r²SCAN predicts that 21R-ZnS (R3m) (started as R3m (form 1)) has a ΔEf of -0.98 eV atom⁻¹. In experiments on ZnS (zincblende, F-43m), the formation enthalpy is -206 kJ/mol (298.15 K). r²SCAN gives ordered Sn₀.₂Si₀.₈C (R3m, #160) (remark: doubtful: it includes the strain energy of another functional's geometry) a ΔEf of -0.02 eV atom⁻¹.